DFT results

With DFT-r2SCAN, we obtain for barium strontium oxide (Ba2SrO3) [Cmcm] a highest zone-centre vibration of the computed cell of 449.5 cm⁻¹ and an energy of mixing from BaO and SrO in the P63/mmc structure of 16.86 meV/atom.

Calculations on chalcopyrite AlCuS2 with DFT-HSE06 yield a highest zone-centre vibration of the computed cell of 443.3 cm⁻¹.

With DFT-PBEsol, we obtain for Si2S3O [C2] a highest zone-centre vibration of the computed cell of 929.3 cm⁻¹ and an energy of mixing from SiS2 and SiO2 in the I-42d structure of 66.61 meV/atom.

With DFT-HSE06, we obtain for gadolinium rubidium sulfide (GdRbS2) [R-3m] a highest zone-centre vibration of the computed cell of 265.0 cm⁻¹ and a largest spin moment on one atom of 7.019 μB.

With PET-OMat-S+D3(BJ) (machine-learned potential), we obtain for Rb2P3N3 [Fmmm] (remark: doubtful: it relaxed to a cell whose proportions differ from the given one's by over 8%) a highest zone-centre vibration of the computed cell of 1348 cm⁻¹ and an energy of mixing from RbN3 and RbP3 in the I4/mcm structure of 132.2 meV/atom.

Calculations on rubidium sodium copper iodide (Rb3NaCuI5) [Imm2] with DFT-HSE06 yield a highest zone-centre vibration of the computed cell of 199.6 cm⁻¹.

With DFT-r2SCAN, we obtain for nickel tin lead oxide (Ni2SnPbO6) [R3] a highest zone-centre vibration of the computed cell of 603.1 cm⁻¹ and a largest spin moment on one atom of 1.683 μB.

Calculations on sodium lithium titanium fluoride (NaLiTiF6) [P312] with DFT-r2SCAN yield a highest zone-centre vibration of the computed cell of 602.9 cm⁻¹ and an energy of mixing from Li2TiF6 and Na2TiF6 in the P-31m structure of 15.31 meV/atom.